HISS+SOC gives BaGaGe (P-6m2) (remark: doubtful: the cell and its end members may not have kept one structure) a mixing energy relative to BaGa2 and BaGe2 in the P6/mmm structure of -109.4 meV atom⁻¹.